[DFT-PBEsol] Al, Co substitutional (Co_{Al}) (remark: this method missed its lab check): isotropic principal value of the elastic dipole (positive if it expands the crystal) = -6.7 eV
[r²SCAN+rVV10] bare ruthenium(0001), tricarbonyl(trimethylenemethane)ruthenium adsorbed on a full inhibitor layer of butylphosphonic acid (bound by BuPO3H2 → PC4H10O3* + ½ H2; 5.7 per nm²), less one molecule per cell,, lateral cell area: 1.57 nm² (remark: the reference layer relaxed to a lower form): shortest distance from the molecule's C to an inhibitor's H = 2.70 Å, height of the precursor's Ru above the undisturbed layer's top heavy atom = 1.3 Å, net Bader charge of the adsorbed molecule = -0.01 e
[transition-state theory on optB88-vdW//r²SCAN+rVV10] amorphous Si3N4 with 4.3 NH2 and 4.3 NH per nm², 1,3-dimethylimidazol-2-ylidene adsorbed, 1.16 nm² cell (remark: not checked against measurements; one patch of a glass that a learned potential made; the slab has a lower form): Arrhenius activation energy of molecular desorption (250 °C) = 0.96 eV, log10 of the rate constant of molecular desorption in s⁻¹ (150 °C) = 4.9, log10 of the rate constant of molecular desorption in s⁻¹ (250 °C) = 7.1, log10 of the rate constant of molecular desorption in s⁻¹ (350 °C) = 8.6, log10 of the rate constant of molecular desorption in s⁻¹ (450 °C) = 9.6
[HSE06-D3(BJ)//r²SCAN+rVV10] amorphous HfO2 with 6.7 OH/nm², reaction [C2H3O2]* + HfCl4 → Cl* + [C2H3O2]HfCl3* at a full inhibitor layer of acetic acid (bound by AcOH + OH* → C2H3O2* + H2O; 6.7 per nm²), less one molecule per cell,, lateral cell area: 1.19 nm² (remark: not checked against measurements; in the adsorbed product the ligand only bridges to the surface; one patch of a glass that a learned potential made): reaction energy (from the separated reactants to the adsorbed products) = -1.51 eV
[r²SCAN on r²SCAN+rVV10 geometries] bare RuAl(110), C atom (in CH3; bonded to 3 H, and to Al and 2 Ru of the surface) of reacted Pt(MeCp)Me3 (split into C8H12Pt (on Al and Ru), CH3 (on Al and Ru) and H (on Ru)), coverage 1.00 per nm² (remark: other products may be lower): Bader charge of C (ground state) = -0.64 e, Bader charge of C (with the core hole, counting its charge) = -1.30 e, adsorbate's gain of Bader electrons with the core hole (which overstates the charge transfer) = 0.68
[DFT-HSE06] Si-for-Hf substitution in a metal-insulator-metal structure of monoclinic HfO2(010) with Mo(110) contacts and 5.6 nm⁻² of excess O, 3.1 angstrom from the electrode's outer atomic plane at interface no. 1, inside monoclinic HfO2, bonding partners 7 O, 9.4×10¹³ per square centimetre (remark: one site in one model; includes another atom's leaving its site): number of Bader electrons that the electrode gains from the defect = -0.11, Bader charge of the Si atom = 3.27 e
[transition-state theory on rev-vdW-DF2//r²SCAN+rVV10] Si(111):H (1 H per top Si), etch step (*Si)SiHF2 + H2O(g) → *SiH + SiHF2(OH)(g) (H2O breaking the last Si-Si back bond), periodic slab with a lateral area of 1.15 nm² (remark: r2SCAN+rVV10 missed its lab check on barriers): log10 of the rate of crossing the barrier in s⁻¹ (from the gas at 1 Torr, per free site, 25 °C) = -14.8, log10 of the rate of crossing the barrier in s⁻¹ (from the gas at 1 Torr, per free site, 250 °C) = -7.5, log10 of the rate of crossing the barrier in s⁻¹ (from the gas at 1 Torr, per free site, 600 °C) = -3.5, log10 of the rate constant of crossing the barrier in s⁻¹ (from the adsorbed state, 25 °C) = -8.7, log10 of the rate constant of crossing the barrier in s⁻¹ (from the adsorbed state, 250 °C) = -0.5
[r²SCAN+rVV10] single Cu atom on free-standing graphene with a divacancy whose rim is decorated with one H on each of its 4 atoms (remark: not checked against measurements): barrier to pass through the sheet from where it lands = 0.74 eV
[RPBE on rescaled r²SCAN geometries] Mo in #229, isolated 2.37 nm thick (100) slab, 15 monolayers (remark: this method missed its lab check on elements' work functions): work function = 3.67 eV
[harmonic transition-state theory on RPBE//rev-vdW-DF2] CH2CHCHCHCHCH(a) → CH2CHCHCCHCH(a) + H(a) on the Cu(111) facet: log10 of the forward rate constant in s⁻¹ (200 °C) = 0.7, log10 of the forward rate constant in s⁻¹ (300 °C) = 2.9, log10 of the forward rate constant in s⁻¹ (400 °C) = 4.4, log10 of the backward rate constant in s⁻¹ (300 °C, per site at unit coverages) = 7.1
[ωB97X-D3(BJ)] gaseous Pt(CO)2(OH2)⁻, doublet, in loosely held pieces, anion of: aquadicarbonylplatinum: zero-point energy = 1.040 eV, lowest harmonic wavenumber = 22 cm-1, highest harmonic wavenumber = 3874 cm-1
[r²SCAN-D4//ωB97X-D3(BJ)] gas-phase dissociative ionization e⁻ + SiCl2(NCMe) → SiCl2 + MeCN⁺ + 2 e⁻, NCMe: acetonitrile (remark: not checked against measurements): thermochemical threshold energy at 0 K = 12.18 eV
[LAK] platinum antimonide Pt3Sb2 in #72, r²SCAN geometry, c < a < b setting: ballistic conductance per area (across the (111) plane) = 0.317 ×10¹⁵ S/m²
[rev-vdW-DF2 on r²SCAN+rVV10 geometries] a-SiCN:H (21 at.% H, Si46N32C26H28), reaction Si-N + HF → Si-F + H-N of one molecule with one Si-N bond, attack on Si bonded to 1 H and 3 N, at one 1.77 Å bond chosen for a low-energy TS, the leaving N linking 3 Si with angles of 113° and 116° to that bond (remark: the same calculation in r2SCAN+rVV10 missed its lab check on reaction energies; the glass is a bond-switching model; this glass's gap and easiest reactions may be those of defects): reaction energy (from the free gas and the empty glass, negative if favourable) = -1.11 eV
[ωB97M-V//ωB97X-D3(BJ)] dissociation of Rh(PF3)⁻ into Rh⁻ and PF3 in the gas phase (remark: not checked against measurements; unsure, as CCSD(T) disagrees; an atom's spin-orbit lowering may be too small): dissociation energy at 0 K = 2.38 eV
[PBEsol ΔSCF on r²SCAN+rVV10 geometries] bare W(110), surface W atom (bonded to H and 10 W, and to C of the adsorbate; level with the adsorbate-free surface's top heavy atom; one of 2 alike) beside reacted ZnEt2 (split into C2H5Zn (on W) and C2H5 (on W)), coverage 0.88 per nm² (remark: its lab check passed, but had no case like this; other products may be lower): core-level W 4f7/2 binding energy (from the Fermi level, calibrated to one measured line) = 31.24 eV, core-level W 4f7/2 binding-energy shift (relative to the substrate's own line) = -0.15 eV